a-TiO2 with a surface OH coverage of 4.1 per nm², reaction [C4H9S]* + Ru(EtCp)2 → EtCp* + [C4H9S]Ru(EtCp) (Ru(EtCp)2 = bis(ethylcyclopentadienyl)ruthenium) at a full inhibitor layer of butanethiol (bound by BuSH + OH* → C4H9S* + H2O; 2.7 per nm²), less one molecule per cell,, simulation cell cross-section 1.46 nm² by optB88-vdW//r2SCAN+rVV10 (remark: not checked against measurements; one patch of a glass that a learned potential made) -> reaction energy (from the separated reactants to the separated products) 1.48 eV
gas-phase reaction WO2I → WOI + O by a collision-limit estimate on ωB97M(2)//PBE0-D3(BJ) with Lindemann falloff (remark: not checked against measurements) -> log10 of an upper bound on the rate constant in s⁻¹ (300 °C, in 100 Pa of N2) -48.6
c-BAs, N interstitial defect, at the global minimum of its migration energy profile by PBEsol (remark: a rival form or path lies close; not checked against measurements) -> relaxation volume (charge -1, Fermi level at the valence band top) 11.2 Å³, relaxation volume (charge -1, Fermi level at the conduction band bottom) 12.4 Å³
gaseous Si(NH2)(OMe)⁺, doublet, cation of: amido(methoxo)silicon by ωB97X-D3(BJ) -> Si-N distance 1.648 Å, Si-O distance 1.566 Å, N-Si-O angle 117 degrees
amorphous In-Ga-Zn-O (In:Ga:Zn = 3:1:1), O atom (bonded to 2 In and 2 Ga; 3.72 Å from the defect) at an O vacancy holding two H (charge +2; as one H on metal and a hydroxyl; the missing O was bonded to 3 In; nearest metals In at 1.8 Å, In at 2.5 Å, In at 2.7 Å, Zn at 3.3 Å and In at 3.5 Å) by HSE06 on r2SCAN geometries (remark: such values missed their lab check; a learned potential made the glass) -> quadrupole coupling C_Q of ¹⁷O -2.56 MHz
tetragonal Os2Al3 (space group I4/mmm), r2SCAN-relaxed structure by LAK -> product ρλ of resistivity and mean free path (constant mean free path, along a) 12.3 ×10⁻¹⁶ Ω m², product ρλ of resistivity and mean free path (constant mean free path, along c) 40.8 ×10⁻¹⁶ Ω m², product ρλ of resistivity and mean free path (constant mean free path, from the conductivity's mean over directions) 16.1 ×10⁻¹⁶ Ω m²
amorphous In-Ga oxide (In:Ga = 3:1), In atom (neighbours O at 2.09, 2.13, 2.14, 2.15 and 2.24 Å; nearest metal Ga at 2.98 Å; 2.21 Å from the defect) at an O vacancy (charge +1; the missing O was bonded to 1 In and 2 Ga; nearest metals Ga at 1.7 Å, Ga at 2.2 Å, In at 2.2 Å, In at 3.2 Å and Ga at 3.2 Å) by HSE06 on r2SCAN geometries (remark: not checked against measurements; a learned potential made the glass; this method's Ga and In couplings were 30 to 70% too small in two measured radicals; the isotropic part lacks core polarization; this form is never the stable one in HSE06) -> isotropic ¹¹⁵In hyperfine coupling 342 MHz, principal ¹¹⁵In hyperfine value (smallest in size) 304 MHz, principal ¹¹⁵In hyperfine value (middle in size) 308 MHz, principal ¹¹⁵In hyperfine value (largest in size) 415 MHz
gas-phase reaction Si(CH3)3(N(C(CH3)(NCH3))(CH3)) → HMe-amd + Si(CH2)(CH3)2, HMe-amd: N,N'-dimethylacetamidine by ωB97M-V//PBE0-D3(BJ) (remark: not checked against measurements) -> reaction enthalpy at 298 K 265.6 kJ/mol
bare m-ZrO2(-111) surface, surface Zr atom (bonded to 6 O, and to Cl of the adsorbate; 1.2 Å below the adsorbate-free surface's top heavy atom; one of 4 alike) beside the adsorbed product of the step HfCl4 → HfCl3* + Cl*, surface coverage 0.75 nm⁻² by PBEsol ΔSCF on r2SCAN+rVV10 geometries (remark: its lab check passed, but had no case like this; its calibration, in a metal, may not carry over; the product may have lower forms; less sure for a transition metal in a compound) -> core-level Zr 3d5/2 binding energy (from the vacuum level of the adsorbate-free surface, calibrated to one measured line) 186.55 eV
BH3(a) → BH2(a) + H(a) on the Co(0001) facet by RPBE//rev-vdW-DF2 (remark: not checked against measurements) -> reaction energy (each species adsorbed separately) 0.02 eV
carbon-doped oxide (SiCOH) with two CH3 for every three Si (amorphous Si27C18O45H54 model), reaction Si-CH3 + H2O → Si-OH + CH4 of one molecule with one Si-CH3 bond, single site chosen for a low-energy transition state: bond length 1.83 Å, Si under attack with 3 O and 1 C neighbors, departing C with 3 H and 1 Si neighbors and angles to the bond of 110°, 111° and 113° by transition-state theory on r2SCAN+rVV10 (remark: not checked against measurements; the glass is a bond-switching model; may be several orders of magnitude too high; no tunnelling or back reaction) -> log10 of the rate constant in s⁻¹ (once the molecule is beside the bond, 25 °C) -19.5, log10 of the rate per bond in s⁻¹ (in equilibrium with the gas at 1 bar, 25 °C) -20.2
AlMeCl2 adsorbed on bare Si(100), with buckled dimers (p(2×2)), associative (non-dissociative) adsorption at 0.85 nm⁻² by ωB97M-V//r2SCAN+rVV10 (remark: the same calculation in r2SCAN+rVV10 missed its lab check; counts from the monomer, though the vapour can be largely dimers; at best metastable, as a reacted form is lower in r2SCAN+rVV10) -> adsorption energy (negative if bound) -2.32 eV
gas-phase reaction Li(NMe2) → LiH + MeN=CH2 by transition-state theory on ωB97M(2)//PBE0-D3(BJ) (remark: not checked against measurements; the saddle lies below the separated products) -> log10 of the high-pressure rate constant in s⁻¹ (200 °C) 1.5, log10 of the high-pressure rate constant in s⁻¹ (300 °C) 4.3, log10 of the high-pressure rate constant in s⁻¹ (400 °C) 6.2
P21/c monoclinic HfO2 with 6.25% Al and 3.12% Ti cation-site substitution and 1.56% compensating O-site vacancies, fully relaxed Hf29Al2TiO63 supercell, one special quasi-random structure by r2SCAN+rVV10 (remark: not checked against measurements) -> calculated band gap (counting any defect levels) 3.7 eV
freestanding (010)-oriented antipolar Pbca HfO2 thin film with a thickness of 4 cation layers, 10.0 x 5.2 x 5.0 Å reference cell for hkl, uncovered surfaces by r2SCAN+rVV10 (remark: not checked against measurements; it may have no barrier to the lower form; only metastable) -> polar displacement of the cations relative to the anions in the film's middle (in-plane magnitude) 0.152 Å, polar displacement of the cations relative to the anions in the film's middle (out-of-plane magnitude) 0.000 Å
Si-N bond breaking by acid hydrolysis (H3O⁺, aqueous) in the Si(NH2)3-N(CH3)SiH3 cluster model of SiCN, associative attack at 1 molar etchant, with 3 more water molecules included explicitly by B3LYP-D4/C-PCM (remark: this method missed its lab check; probably overstates the barrier, as another protonated group would leave first; ωB97M-V's Si-N barriers are far below those from measured etch rates) -> Gibbs energy rise at 25 °C (between the two points that set ωB97M-V's barrier) 76.6 kJ/mol